Calculated properties

[rev-vdW-DF2] Al-terminated γ-TiAl(110) slab with H in a subsurface interstitial position, indices of the four-atom cell, the most weakly bound atom of an adsorbed layer of 10.2 H atoms/nm² (7 per cell), with the others left on the surface, most stable site up to 2.15 Å deep (remark: this method missed its lab check on pure metals): E_rel with respect to H_ads = 0.26 eV
[BEEF-vdW on rescaled rev-vdW-DF2 geometries] interstitial H in the subsurface of Si-terminated Mo3Si(110), 7 H adatoms per cell (10.3 nm⁻²), the most weakly bound one moved to its preferred subsurface site no deeper than 2.15 Å while the rest remain adsorbed (remark: the same calculation in rev-vdW-DF2 missed its lab check on pure metals): E_rel with respect to H_ads = 0.68 eV
[rev-vdW-DF2] subsurface interstitial H under the Ti(0001) surface, 1.9 H atoms/nm², most stable site 2.15 to 4.3 Å deep (remark: this method missed its lab check on pure metals; magnetic, but relaxed without spin): E_rel with respect to H_ads = 0.56 eV
[r2SCAN+rVV10 on rescaled rev-vdW-DF2 geometries] Ru(10-11) with subsurface interstitial H, 1.5 × 10¹⁴ H atoms/cm², most stable position in the 2.15–4.3 Å depth range (remark: the same calculation in rev-vdW-DF2 missed its lab check on pure metals): E_rel with respect to H_ads = 0.99 eV
[RPBE on rescaled rev-vdW-DF2 geometries] H in a subsurface interstitial site below the Si-terminated (021) surface of C49-TiSi2, axes a < c < b, the most weakly bound atom of an adsorbed layer of 9.8 H atoms/nm² (8 per cell), with the others left on the surface, most stable site up to 2.37 Å deep (remark: the same calculation in rev-vdW-DF2 missed its lab check on pure metals; the real surface would probably be partly covered by its own adatoms; metastable, as a structure with another adatom moved lies lower): E_rel with respect to H_ads = 1.07 eV
[rev-vdW-DF2] Mo(100) with subsurface interstitial H, 12 H adatoms per cell (15.1 nm⁻²), the most weakly bound one moved to its preferred subsurface site no deeper than 2.15 Å while the rest remain adsorbed (remark: this method missed its lab check on pure metals): E_rel with respect to H_ads = 1.00 eV
[rev-vdW-DF2] interstitial H in the subsurface of Al-terminated NiAl(100), 1.5 H nm⁻², minimum-energy subsurface site no deeper than 2.15 Å (remark: this method missed its lab check on pure metals): E_rel with respect to H_ads = 1.28 eV